Formula  Method  Remark  Result
TaRuSb(110)/SiGe(110) stack  r²SCAN+rVV10 with HSE06 band edges  -  valence offset (film less substrate) -0.66 eV; conduction offset (film less substrate) -0.42 eV
GeSb2Te4(0001)/BaSiO3(001) stack  r²SCAN+rVV10 with HSE06 band edges  -  valence offset (film less substrate) 2.22 eV
SiGe(110)/InGaP2(112) [zincblende (110)] stack, lattice match 2  hybrid DFT (HSE06)  not checked against measurements  valence offset (film less substrate) 0.59 eV; conduction offset (film less substrate) -0.18 eV
R-3m BaGeF6(10-10) on Fd-3m Lu2Ti2O7(100)  r²SCAN+rVV10 with HSE06 band edges  -  valence offset (film less substrate) -3.16 eV; conduction offset (film less substrate) 1.12 eV
Sb2Se3(100)/SnO2(100) stack  r²SCAN+rVV10 with HSE06 band edges  -  valence offset (film less substrate) 2.76 eV; conduction offset (film less substrate) 1.25 eV
Ca2SiO4(100)/PbS(110) stack  r²SCAN+rVV10 with HSE06 band edges  -  valence offset (film less substrate) -3.17 eV
cubic C(111)/B2O3(01-11) stack  r²SCAN+rVV10 with HSE06 band edges  -  valence offset (film less substrate) 1.62 eV; conduction offset (film less substrate) -1.59 eV
AgGaSe2(101)/CdSiAs2(101) stack, lattice match 2  hybrid DFT (HSE06)  this method missed its lab check  valence offset (film less substrate) -0.86 eV; conduction offset (film less substrate) -0.93 eV
ZnSe(100)/AlGaAs2(001) [zincblende (100)] stack, lattice match 4  r²SCAN+rVV10 with HSE06 band edges  not checked against measurements  valence offset (film less substrate) -0.44 eV; conduction offset (film less substrate) 0.15 eV
P3121 Se(10-10) on P63/mmc Al5C3N(0001)  r²SCAN+rVV10 with HSE06 band edges  -  valence offset (film less substrate) -0.33 eV; conduction offset (film less substrate) -1.05 eV
ZnGeAs2(110)/BeTe(110) stack  r²SCAN+rVV10 with HSE06 band edges  not checked against measurements  valence offset (film less substrate) 0.43 eV; conduction offset (film less substrate) -0.94 eV
F-43m CdS(100) on I4/mmm BaO2(001)  r²SCAN+rVV10 with HSE06 band edges  -  valence offset (film less substrate) 0.10 eV; conduction offset (film less substrate) -1.65 eV
tetragonal PbTiO3(100)/KrF2(101) stack  r²SCAN+rVV10 with HSE06 band edges  -  valence offset (film less substrate) 1.30 eV; conduction offset (film less substrate) -0.49 eV
Rb2TeCl6(110)/P2O5(100) stack  r²SCAN+rVV10 with HSE06 band edges  -  valence offset (film less substrate) 3.86 eV; conduction offset (film less substrate) -0.68 eV
F-43m BeTe(110) on P-4m2 Ga2AsP(100) [zincblende (110)], fit 3  r²SCAN+rVV10 with HSE06 band edges  this method missed its lab check  valence offset (film less substrate) -0.15 eV; conduction offset (film less substrate) 0.47 eV
K2PtCl4(100)/Ag2O3(110) stack  r²SCAN+rVV10 with HSE06 band edges  -  valence offset (film less substrate) 0.36 eV; conduction offset (film less substrate) 1.73 eV